Computed values

compound & symmetry & case & method & workfunction [eV] \\
\hline
YPt2Ga2 & I4/mmm & (100) surface, 8.3 Å film & DFT (PBE) & 4.15 \\